InAl₅As₆ (C2), point defect Ga_In, substitution level 1/4 | HISS | calculated widest gap near the Fermi level: 2.346 eV | calculated gap between filled and empty levels: 2.346 eV
OsRuP4 (P2/m) | HSEsol+SOC | mean electron effective mass: 0.68 electron masses
NaBa₂RuO₆(110) surface (Fm3̄m), 8.7 Å slab | GGA-PBEsol | net magnetic moment: 0.10 μB per atom
Si₂CN₄ (Pc), point defect Pd_Si, substitution level 1/8 | GGA-PBEsol (remark: doubtful: it relaxed to a cell whose proportions differ from the given one's by over 8%) | substitution energy: 7.48 eV
Au₂As₂SeS (Pc) | DFT-LDA (remark: doubtful: it includes the strain energy of another functional's geometry) | formation energy: 0.02 eV per atom
Ta₃W₂Mo(100) surface (P2/m), 5.6 Å slab | GGA-PBEsol | surface energy: 3.47 J/m²
RbSr₂TaO₅(010) surface (Immm), 12.5 Å slab | r2SCAN+D3(BJ)-ATM | electron affinity: 2.57 eV
Ta4Pb4SeS7 (Cm) | GGA-PBEsol | volume: 21.6 Å³ per atom
CoPd₅HfGe₄ (Amm2) | HISS | calculated band gap: 0.00 eV
Mo₂W₃Al (Cm) | r2SCAN meta-GGA | bulk modulus: 256 GPa
EuAuAs(112̄0) surface (P6₃/mmc), 8.8 Å slab | HISS | ionization potential: 3.82 eV
Mn₆FeCo (P4/mmm), point defect Ru_Co, substitution level 1/4 | GGA-PBEsol (remark: doubtful) | density of states within about 0.4 eV of the Fermi level: 1.226 states/eV per atom | spin polarisation near the Fermi level: 8.42 % | net spin moment of the cell: 2.662 μB | largest spin moment on one atom: 1.724 μB